{"compound": "tetragonal Ba4CaS5", "space_group": "I4/mmm", "method": "PET-OMat-S+D3(BJ) (machine-learned potential)", "B_0 [GPa]": 46}